Simulation summary

HSE06+D3 run on orthorhombic perovskite ZnNaF3 finished: calculated E_g = 6.4 eV
DD-r²SCANH with spin-orbit coupling run on HfK2P2 [Ibam] finished: calculated E_g = 2.1 eV
hybrid DFT (HSE06) run on SnTi2O6 [C2/c] finished: calculated E_g = 4.2 eV
hybrid DFT (HSE06) run on LaCsO2 [P63/mmc] finished: calculated E_g = 4.2 eV
DD-r²SCANH with spin-orbit coupling run on VTaNa2O6 [R3] finished: calculated E_g = 3.8 eV
r²SCAN+rVV10 run on Bi4Te2S [R-3m] finished: calculated E_g = 0.0 eV
DFT (r2SCAN) run on Mn2BaGe2O7 [Cmcm] finished: calculated E_g = 2.0 eV
DFT-PBEsol run on Chevrel Mo6LiS8 finished: calculated E_g = 0.0 eV; vs measured: band gap = 0 eV (a metal, no gap)